First-principles data

compound; space group; system; theory; calculated smallest direct gap [eV]
PbSi₅C₆; P31m, no. 157; -; PBE0@PBE; 4.088
AuSbSn₂O₆; Pmm2, no. 25; -; PBE+D3(BJ); 0.940
ordered Ge₀.₅Si₂.₅N₄; Pm, no. 6; -2.4% isotropic strain within the (010) plane; LDA; 3.977
HfSn₂Se₆ (hafnium tin selenide); P3̄m1, no. 164; -; r2SCAN+rVV10; 1.122